Simulation summary

formula & symmetry & theory & computed energy gap [eV] \\
\hline
trigonal ordered Sc0.5Ga0.5N & P-3m1 & GW (G0W0@PBEsol) & 1.44 \\